formula	space group	theory	QSGW direct band gap [eV]	experiment
Al1 Ba2 Bi1 O6	Fm-3m	QSGW	2.72	-
O2 Ti1	Fd-3m	QSGW	7.25	O2 Ti1 (anatase, I41/amd): smallest direct gap 3.5 eV
delafossite CuCoO2	R-3m	QSGW	3.18	-
tolovkite (IrSbS)	P213	QSGW	2.34	-
Hg1 O5 Ti2	P-1	QSGW	5.51	-